DFT results

* HgCl<sub>2</sub> (P4<sub>2</sub>/mnm): r²SCAN+rVV10 mean electron effective mass 0.35 electron masses
* Li<sub>2</sub>HgCl<sub>4</sub> (Fd-3m): r²SCAN+rVV10 mean electron effective mass 0.39 electron masses
* BaSrCdMoO<sub>6</sub> (P2<sub>1</sub>): r²SCAN+rVV10 mean electron effective mass 3.04 electron masses
* Mg<sub>3</sub>BeS<sub>4</sub> (I-42m): r²SCAN mean electron effective mass 0.45 electron masses
* CaTe (P6<sub>3</sub>/mmc): r²SCAN+rVV10 mean electron effective mass 0.50 electron masses
* Li<sub>2</sub>MgSiSe<sub>4</sub> (I-4): r²SCAN, without spin-orbit coupling, over all directions mean electron effective mass 0.91 electron masses
* CaO (P6<sub>3</sub>/mmc): r²SCAN, without spin-orbit coupling, over all directions mean electron effective mass 0.74 electron masses [expt.: CaO (phase not stated): electron mass = 0.68 m_e (700 to 800 K, polaron, Hall mobility)]
* SiC2 (Pna21): r²SCAN, without spin-orbit coupling, over all directions mean electron effective mass 0.64 electron masses
* LaAgO<sub>2</sub> (R-3m): r²SCAN, without spin-orbit coupling, over all directions mean electron effective mass 0.83 electron masses
* Ga2SiO5 (Pnnm): r²SCAN mean electron effective mass 0.37 electron masses
* DyLuCu<sub>2</sub>O<sub>4</sub> (R-3m): r²SCAN, over all directions mean electron effective mass 0.72 electron masses
* KTbCl<sub>4</sub> (P4/nbm): r²SCAN+rVV10 mean electron effective mass 1.30 electron masses
* wurtzite BeTe: r²SCAN, without spin-orbit coupling, over all directions mean electron effective mass 0.36 electron masses
* GaAsO<sub>4</sub> (Cmcm): r²SCAN+rVV10 mean electron effective mass 0.33 electron masses
* Sr<sub>2</sub>GeO<sub>4</sub> (I4/mmm), carriers: electrons: HSE06 with spin-orbit coupling where it matters, over all directions mean electron effective mass 0.41 electron masses
* LiGaSe<sub>2</sub> (P4<sub>1</sub>2<sub>1</sub>2): r²SCAN+rVV10, without spin-orbit coupling, over all directions mean electron effective mass 0.38 electron masses
* Be<sub>2</sub>GaPN<sub>4</sub> (Pnma): r²SCAN, without spin-orbit coupling, over all directions mean electron effective mass 0.42 electron masses
* Mg<sub>4</sub>MnTe<sub>5</sub> (I-4): r²SCAN+rVV10 mean electron effective mass 1.04 electron masses
* CuMgBeAlS<sub>4</sub> (P2<sub>1</sub>): r²SCAN, without spin-orbit coupling, over all directions mean electron effective mass 0.38 electron masses
* GaAl3O6 (P-1), carriers: electrons: HSE06 with spin-orbit coupling where it matters, over all directions mean electron effective mass 0.38 electron masses
* CrVO4-type InPO4 (Cmcm): HSE06 with spin-orbit coupling where it matters, over all directions mean electron effective mass 0.39 electron masses
* InVI3 (P63/mmc): r²SCAN+rVV10 mean electron effective mass 0.77 electron masses
* MgZnO<sub>2</sub> (Pmmn): r²SCAN, without spin-orbit coupling, over all directions mean electron effective mass 0.31 electron masses
* Rb<sub>5</sub>K<sub>2</sub>Ag<sub>8</sub>V<sub>5</sub>O<sub>20</sub> (C2): r²SCAN+rVV10 mean electron effective mass 1.66 electron masses
* Mg<sub>5</sub>Zn<sub>2</sub>O<sub>7</sub> (R-3m): HSE06 with spin-orbit coupling where it matters, over all directions mean electron effective mass 0.48 electron masses
* Mg15ZnS16 (I-43m): r²SCAN, without spin-orbit coupling, over all directions mean electron effective mass 0.28 electron masses
* KSrBi(BO<sub>3</sub>)<sub>2</sub> (P2<sub>1</sub>/m): r²SCAN+rVV10 mean electron effective mass 0.63 electron masses
* Na<sub>2</sub>GeSe<sub>3</sub> (Cmc2<sub>1</sub>): r²SCAN+rVV10, without spin-orbit coupling, over all directions mean electron effective mass 0.75 electron masses
* RbKNa<sub>2</sub>Bi<sub>2</sub>Si<sub>2</sub>O<sub>7</sub>(CO<sub>3</sub>)<sub>2</sub> (P2): r²SCAN+rVV10 mean electron effective mass 1.00 electron masses
* ZnP2 (P41212): r²SCAN, without spin-orbit coupling mean electron effective mass 0.95 electron masses
* chalcopyrite GaAlN<sub>2</sub>: HSE06 with spin-orbit coupling where it matters, over all directions mean electron effective mass 0.27 electron masses
* MgSnO3 (Ibca): HSE06 with spin-orbit coupling where it matters, over all directions mean electron effective mass 0.31 electron masses